formula & symmetry & system & theory & result \\
\hline
Y2ScGa9 & P4/mmm & neutral Y interstitial, 24-atom cell & r2SCAN+SOC & density of states within about 0.4 eV of the Fermi level 0.382 states/eV per atom \\
K$_{3}$N (tripotassium nitride) & P6$_{3}$/mcm, #193 & - & DFT-PBEsol & density of states within about 0.4 eV of the Fermi level 0.828 states/eV per atom \\
MgCo3Al2 & P4/mmm & - & DFT-HSE06 & theoretical band gap 0.0 eV \\
BrCaO & - & freestanding sheet & DFT-HSE06 & electron affinity 3.4 eV \\
Cu$_{2}$S$_{3}$Zr & P2$_{1}$/m, #11 & freestanding sheet, 1-layer & r2SCAN+D3(BJ) & cleavage energy 0.4 J/m² \\
Fe13Ga9 & C2/m & neutral H interstitial, 44-atom cell, Fe-rich & DFT-PBEsol & formation energy 0.3 eV \\
BaZnO$_{2}$ (barium zinc oxide) & Pna2$_{1}$, #33 & (100) slab, film thickness 12.6 Å & DFT-r2SCAN & electron affinity 0.7 eV \\
BaCu$_{2}$Te$_{2}$ & Pnma, #62 & (010) slab, film thickness 8.8 Å & DFT-HSE06 & theoretical band gap 2.0 eV \\
Au$_{7}$Bi$_{2}$CdPd$_{8}$ & Cm, #8 & - & DFT-PBEsol & volume 17 Å³ per atom \\
Al$_{3}$NiRu$_{2}$ & P4/mmm, #123 & (110) slab, film thickness 4.2 Å & DFT-PBEsol & density of states within about 0.2 eV of the Fermi level 1.133 states/eV per atom \\
Zr2Zn3Ga3 & Pmmm & Ge substituting for Ga (next to 2 Ga, 6 Zn and 4 Zr), 1 in 12 & r2SCAN+SOC & density of states within about 0.4 eV of the Fermi level 0.248 states/eV per atom \\
CrMo$_{4}$W$_{4}$ & Fmmm, #69 & (100) slab, film thickness 8.8 Å & HSE12s & work function 4.8 eV \\